crystal; system; theory; remark; carbon 1s ionisation energy referred to the adsorbate-free surface's vacuum level after calibration against a single measured line [eV]
amorphous SiO2 with a surface OH density of 4.1 nm⁻²; "C atom (in a molecule with no bond to the surface; bonded to 3 H and Hf) of intact adsorbed Hf(MeCp)2Me(OMe), coverage = 0.69/nm2"; HSE06 ΔSCF on r2SCAN+rVV10 geometries; "its lab check passed, but had no case like this; one small patch, and a learned potential made the glass; the surface is metastable, as it has a lower form"; 288.57